First-principles data

Within DFT (r2SCAN), TiCo$_{4}$Ge$_{6}$ [No. 121] is found to have an average Bader charge of Ti of 1.43 e, an average Bader charge of Co of -0.40 e and an average Bader charge of Ge of 0.03 e.
Fr2TlLuF6 [Fm-3m] was studied in DFT (r2SCAN), where its average Bader charge of Fr equals 0.93 e, its average Bader charge of Tl equals 0.87 e, its average Bader charge of Lu equals 2.32 e and its average Bader charge of F equals -0.84 e.
ZrTe$_{3}$O$_{8}$ [No. 206] was studied in DFT (r2SCAN), where its average Bader charge of Zr equals 2.76 e, its average Bader charge of Te equals 2.43 e and its average Bader charge of O equals -1.26 e.
Within r²SCAN+rVV10, GeAs (germanium arsenide) [No. 166] is found to have an average Bader charge of Ge of 0.33 e and an average Bader charge of As of -0.33 e.
K$_{2}$AgEuCl$_{6}$ [No. 166] was studied in r²SCAN+rVV10, where its average Bader charge of K equals 0.91 e, its average Bader charge of Ag equals 0.73 e, its average Bader charge of Eu equals 1.89 e and its average Bader charge of Cl equals -0.74 e.
SrCr5Se8 [Cm] was studied in DFT (r2SCAN), where its average Bader charge of Sr equals 1.54 e, its average Bader charge of Cr equals 1.23 e and its average Bader charge of Se equals -0.96 e.
NaPb$_{2}$RhO$_{6}$ [No. 146] was studied in DFT (r2SCAN), where its average Bader charge of Na equals 0.87 e, its average Bader charge of Pb equals 1.93 e, its average Bader charge of Rh equals 1.54 e and its average Bader charge of O equals -1.05 e.
La$_{5}$Rh$_{2}$Sb [No. 140] was studied in DFT (r2SCAN), where its average Bader charge of La equals 1.11 e, its average Bader charge of Rh equals -1.87 e and its average Bader charge of Sb equals -1.81 e.
K$_{2}$PdF$_{4}$ (potassium tetrafluoropalladate(II)) [No. 12] was studied in DFT (r2SCAN), where its average Bader charge of K equals 0.90 e, its average Bader charge of Pd equals 1.06 e and its average Bader charge of F equals -0.71 e.
Within DFT (r2SCAN), Hf$_{3}$NiRu$_{2}$GaAl$_{2}$ [No. 38] is found to have an average Bader charge of Hf of 1.55 e, an average Bader charge of Ni of -2.34 e, an average Bader charge of Ru of -2.29 e, an average Bader charge of Ga of -0.27 e and an average Bader charge of Al of 1.28 e.
Within DFT (r2SCAN), LaBi$_{7}$Ti$_{6}$O$_{24}$ [No. 1] is found to have an average Bader charge of La of 2.18 e, an average Bader charge of Bi of 1.99 e, an average Bader charge of Ti of 2.31 e and an average Bader charge of O of -1.25 e.
MgCd$_{2}$I$_{6}$ [No. 12] was studied in r²SCAN+rVV10, where its average Bader charge of Mg equals 1.68 e, its average Bader charge of Cd equals 0.90 e and its average Bader charge of I equals -0.58 e.
Rh$_{8}$Pt$_{3}$ [No. 12] was studied in DFT (r2SCAN), where its average Bader charge of Rh equals 0.11 e and its average Bader charge of Pt equals -0.29 e.
Within DFT (r2SCAN), Nb4Mo2Ga3C3 [C2/c] is found to have an average Bader charge of Nb of 1.32 e, an average Bader charge of Mo of 0.77 e, an average Bader charge of Ga of -0.54 e and an average Bader charge of C of -1.73 e.
Within r²SCAN+rVV10, Na$_{2}$TlBiI$_{6}$ [No. 146] is found to have an average Bader charge of Na of 0.87 e, an average Bader charge of Tl of 0.60 e, an average Bader charge of Bi of 1.22 e and an average Bader charge of I of -0.59 e.
Within r²SCAN+rVV10, Sn$_{4}$Te$_{3}$S [No. 31] is found to have an average Bader charge of Sn of 0.76 e, an average Bader charge of Te of -0.68 e and an average Bader charge of S of -1.01 e.
C$_{5}$H$_{9}$N$_{3}$ [No. 19] was studied in r²SCAN+rVV10, where its average Bader charge of C equals 0.51 e, its average Bader charge of H equals 0.15 e and its average Bader charge of N equals -1.29 e.
LaTiO$_{2}$N (lanthanum titanium oxynitride) [No. 4] was studied in DFT (r2SCAN), where its average Bader charge of La equals 2.08 e, its average Bader charge of Ti equals 2.19 e, its average Bader charge of O equals -1.34 e and its average Bader charge of N equals -1.59 e.
Within r²SCAN+rVV10, HgCdS$_{2}$ [No. 115] is found to have an average Bader charge of Hg of 0.59 e, an average Bader charge of Cd of 0.93 e and an average Bader charge of S of -0.76 e.
Within DFT (r2SCAN), Zr$_{5}$Ru [No. 12] is found to have an average Bader charge of Zr of 0.41 e and an average Bader charge of Ru of -2.04 e.
Within DFT (r2SCAN), La3InSn3 [C2/m] is found to have an average Bader charge of La of 1.31 e, an average Bader charge of In of -0.48 e and an average Bader charge of Sn of -1.15 e.
Within DFT (r2SCAN), Cs$_{2}$Cu$_{2}$CrS$_{4}$ [No. 132] is found to have an average Bader charge of Cs of 0.80 e, an average Bader charge of Cu of 0.53 e, an average Bader charge of Cr of 1.31 e and an average Bader charge of S of -0.99 e.
Within DFT (r2SCAN), Y$_{3}$Pd$_{3}$Ga$_{8}$ [No. 71] is found to have an average Bader charge of Y of 1.68 e, an average Bader charge of Pd of -0.84 e and an average Bader charge of Ga of -0.31 e.
La$_{4}$Ni$_{3}$RuSi$_{4}$ [No. 115] was studied in DFT (r2SCAN), where its average Bader charge of La equals 1.24 e, its average Bader charge of Ni equals -0.52 e, its average Bader charge of Ru equals -1.10 e and its average Bader charge of Si equals -0.57 e.